Computed values

CH$_{3}$CH$_{2}$OH* → CH$_{3}$CH$_{2}$O* + H* on Ru(0001) with 1.3 hfac ligands per nm² preadsorbed (1.59 nm² cell, hfac: hexafluoroacetylacetonate) was studied in rev-vdW-DF2 (remark: this method missed its lab check on clean surfaces' barriers; the barrier may be too high, as the path starts above the reactants' lowest state; any barrier to entering the layer is left out), where its energy of the activated complex relative to the reactant in the gas phase equals -0.14 eV.
Within rev-vdW-DF2, HI* → H* + I* on CH$_{2}$CHCHCH$_{2}$-precovered Mo(110) (1.8 CH$_{2}$CHCHCH$_{2}$/nm²) (1.12 nm² of surface per periodic cell) (remark: this method missed its lab check on clean surfaces' barriers; the layer has a lower arrangement that the search missed; any barrier to entering the layer is left out; the saddle is mainly another motion than the bond's breaking) is found to have an energy of the activated complex relative to the reactant in the gas phase of -0.71 eV.